Calculated properties

Re3TaTi2 [No. 156] by HSE06 => D(E) averaged from about 0.2 eV below to about 0.2 eV above EF 0.578 states/eV per atom